{"compound": "BaGa₂O₄", "space_group": "Cc", "system": "lattice fixed to that of PbGa₂O₄", "method": "GGA-PBEsol", "computed Eg^dir [eV]": 3.030}
{"compound": "BiITe", "system": "two-dimensional structure, both in-plane lattice constants changed by -0.75%", "method": "HSE06@PBE", "computed Eg^dir [eV]": 2.520}
{"compound": "ordered In₀.₂₅Ga₀.₇₅Se", "space_group": "P3m1", "system": "under uniaxial strain of +2.4% in the [112̄0] direction, other dimensions fixed", "method": "revPBE+D3(BJ)", "computed Eg^dir [eV]": 0.354}
{"compound": "Ga₂N₃Sc", "space_group": "P3m1", "system": "lattice fixed to that of ScIn₂N₃", "method": "HSE", "computed Eg^dir [eV]": 1.888}
{"compound": "Al₂Ga₃InN₆", "space_group": "Cm", "system": "under biaxial strain of -1% in the (001) plane", "method": "HSE06@PBE", "computed Eg^dir [eV]": 2.900}
{"compound": "BeO₂Zn", "space_group": "P3m1", "method": "PBE0@PBE", "computed Eg^dir [eV]": 4.694}
{"compound": "YLuAl2O6", "space_group": "P-3m1", "system": "-2.4% biaxial strain in the (0001) plane", "method": "HSE06@PBE", "computed Eg^dir [eV]": 6.162}
{"compound": "BrKO₃", "space_group": "R3m", "system": "under biaxial strain of -3% in the (0001) plane", "method": "PBE+D3", "computed Eg^dir [eV]": 3.488}